First-principles data

| Formula | Space group | System | Method | Remark | Result |
|---|---|---|---|---|---|
| vanadium(III) oxyfluoride (VOF) | P4₁2₁2 | - | r2SCAN | - | maximum local spin moment 1.645 μB |
| YZn₂Al₂ | I4/mmm | - | r2SCAN | - | N(E) within ~0.4 eV of EF 0.261 states/eV per atom |
| C15 NbCr2 | Fd-3m | As substituting for Cr, 1 in 16 | BLYP | - | N(E) within ~0.4 eV of EF 1.056 states/eV per atom |
| Ti3TaMn2 | - | (101) film, about 11 Å thick (on the ordered crystal's own axes), with Cu for the outermost Mn | r2SCAN | - | vacuum work function 3.92 eV |
| barium iridium trioxide (BaIrO₃) | P6₃mc | - | r2SCAN+D3(BJ) | - | N(E) within ~0.2 eV of EF 0.473 states/eV per atom |
| Ba2Ti6O13 | C2/m | Y substituting for Ti (site 3 of 3), 1 in 12 | r2SCAN+SOC | - | N(E) within ~0.4 eV of EF 0.297 states/eV per atom |
| Ba₃CaIr₂O₉ | P3̄m1 | neutral Ba vacancy (site 2 of 2), 30 atoms per supercell | BEEF-vdW | - | N(E) within ~0.4 eV of EF 0.657 states/eV per atom; spin polarisation near the Fermi level 0.89 %; total spin moment per cell 2.2 μB; maximum local spin moment 0.997 μB |
| Hf₃Mn₂Ir | P4/mmm | - | MACE-MPA-0 (machine-learned potential) | - | E_f -0.48 eV/atom |
| Pt₂GeBi | Pbcm | - | PBEsol | without LO-TO splitting | highest optical phonon frequency at Γ 228 1/cm |
| Ir8Ni | I4/mmm | - | PBEsol | - | N(E) within ~0.2 eV of EF 1.090 states/eV per atom |
| HfCo₆Zn₅ | Cmmm | - | PBEsol | - | lowest optical-branch frequency at the BZ center (negative for an imaginary mode) 68.80 1/cm |
| Mn₆Pt₂PdNi | P4mm | - | N12 | doubtful | net magnetic moment μ 1.72 μB/atom |